Calculated properties

| crystal | functional | remark | valence offset (film less substrate) [eV] | conduction offset (film less substrate) [eV] |
|---|---|---|---|---|
| tetragonal CaHCl(001) on cubic PbTe(100) | r²SCAN+rVV10 with HSE06 band edges | - | -2.49 | 2.05 |
| Fm-3m Ba2MgWO6(100) on P4/nmm BaZrN2(001) | r²SCAN+rVV10 with HSE06 band edges | - | -1.76 | 0.542 |
| I41/amd TiO2(112) on P41212 MgAs4(100) | r²SCAN+rVV10 with HSE06 band edges | - | -3.16 | -0.967 |
| triclinic Mg2V2O7(010) on orthorhombic GeAsSe(001) | r²SCAN+rVV10 with HSE06 band edges | - | -2.58 | -0.636 |
| cubic SrS(100) on hexagonal GdInO3(10-10) | r²SCAN+rVV10 with HSE06 band edges | 4f levels left out | 0.971 | 0.847 |
| monoclinic GdNbO4(110) on trigonal CaZn2As2(10-11) | r²SCAN+rVV10 with HSE06 band edges | 4f levels left out | -4.14 | -0.171 |
| cubic Xe(110) on orthorhombic Mg2PN3(100) | r²SCAN+rVV10 with HSE06 band edges | - | -3.87 | -2.05 |
| monoclinic HgCdO2(010) on TiO2(110) (P4_2/mnm), fit 2 | r²SCAN+rVV10 with HSE06 band edges | - | 0.451 | -1.07 |
| Pnma CuSbS2(001) on Fm-3m BaO(100) | r²SCAN+rVV10 with HSE06 band edges | - | -0.105 | -1.69 |
| orthorhombic RuGa2(001) on orthorhombic BaH2(001) | r²SCAN+rVV10 with HSE06 band edges | - | 2.78 | -0.515 |
| cubic BeTe(110) on orthorhombic Sb2Se3(100) | r²SCAN+rVV10 with HSE06 band edges | - | 0.757 | 1.80 |
| cubic CaS(100) on hexagonal TlInS2(0001) | r²SCAN+rVV10 with HSE06 band edges | - | -1.06 | 1.55 |
| cubic RbH(100) on hexagonal MoTe2(0001) | r²SCAN+rVV10 with HSE06 band edges | - | 0.261 | 2.95 |
| cubic Rb2TeCl6(110) on cubic MgTe2(110), fit 2 | r²SCAN+rVV10 with HSE06 band edges | - | -2.80 | -1.47 |
| F-43m AlAs(100) on I-4 ZnIn2Te4(100) | r²SCAN+rVV10 with HSE06 band edges | - | -0.208 | 0.326 |
| P4/nmm LaSF(001) on F-43m ScAuSn(100) | r²SCAN+rVV10 with HSE06 band edges | - | -3.04 | -0.839 |
| R-3m AgScO2(01-12) on Fm-3m CaTe(100) | r²SCAN+rVV10 with HSE06 band edges | - | -1.60 | -0.101 |
| cubic GaAs(110) on orthorhombic BaTiO3(010) | r²SCAN+rVV10 with HSE06 band edges | - | 3.46 | 1.25 |
| cubic ZnS(110) on orthorhombic YScO3(100) | r²SCAN+rVV10 with HSE06 band edges | - | 1.69 | -1.21 |
| rhombohedral CdCN2(01-12) on rhombohedral KErTe2(10-11) | r²SCAN+rVV10 with HSE06 band edges | 4f levels left out | -0.511 | 1.44 |
| trigonal MgBr2(0001) on tetragonal Si3Ge(210) [diamond structure (310)] | r²SCAN+rVV10 with HSE06 band edges | - | -3.05 | 1.58 |
| orthorhombic Rb2PtS2(011) on tetragonal Cu2HgSiTe4(103) | r²SCAN+rVV10 with HSE06 band edges | - | 0.0480 | 1.76 |
| Fm-3m SrF2(111) on R-3m NaYS2(0001) | r²SCAN+rVV10 with HSE06 band edges | - | -4.89 | 1.00 |
| Cmcm SnSe(010) on F-43m InP(110), fit 2 | r²SCAN+rVV10 with HSE06 band edges | - | 0.719 | -0.174 |
| Pnma SrZrO3(010) on I41/amd BaCu2O2(001) | r²SCAN+rVV10 with HSE06 band edges | - | -1.73 | 0.989 |
| hexagonal TlInS2(0001) on cubic ZnS(111)A | r²SCAN+rVV10 with HSE06 band edges | - | 1.50 | -1.12 |
| Pnma SrY2O4(100) on R-3m RbDyS2(0001) | r²SCAN+rVV10 with HSE06 band edges | 4f levels left out | -1.12 | 1.04 |
| cubic K2S(111) on cubic CdTe(110) | r²SCAN+rVV10 with HSE06 band edges | - | 0.725 | 2.79 |
| cubic CaF2(111) on orthorhombic MoO3(100), fit 2 | r²SCAN+rVV10 with HSE06 band edges | - | -0.385 | 5.90 |
| tetragonal NdOBr(001) on cubic CaS(100) | r²SCAN+rVV10 with HSE06 band edges | 4f levels left out | -2.16 | -0.0599 |
| tetragonal InGaAs2(112) [zincblende (110)] on cubic MgAl2O4(110) | r²SCAN+rVV10 with HSE06 band edges | - | 4.02 | -2.69 |
| cubic BaF2(111) on trigonal ZrSe2(0001) | r²SCAN+rVV10 with HSE06 band edges | - | -3.12 | 4.87 |